compound	space group	system	theory	remark	density of states within about 0.2 eV of the Fermi level [states/eV per atom]
Nb-Ru-Co-Al compound NbRuCoAl	P4mm, tetragonal	(110)-oriented surface, 6.5-Å-thick slab	r2SCAN	doubtful	0.520
Co-Ni-Al compound CoNiAl2	P2_1, monoclinic	(001)-oriented surface, 9.1-Å-thick slab	PBE	-	0.625